DFT results

DFT-HSE06 gives Y substituting for Mo (12-fold site) in Mo3B2 in P4/mbm (4.17% Y) a DOS within ~0.4 eV of E_F of 0.385 states/eV per atom.
rVV10 predicts that tantalum at the titanium position (next to 3 S and 3 Se) in triclinic Ti2Pt3S5Se5 in P1, #1 (1-in-4 replacement) has a DOS within ~0.4 eV of E_F of 0.361 states/eV per atom.
DFT-PBEsol predicts that As substituting for Ru in RuO2 in Pa-3 (1 in 8) has a DOS within ~0.4 eV of E_F of 0.566 states/eV per atom.
DFT-r2SCAN predicts that a neutral zinc-on-magnesium antisite defect in monoclinic MgIrZn in C2/m, #12 (36-atom supercell) has a DOS within ~0.4 eV of E_F of 0.516 states/eV per atom.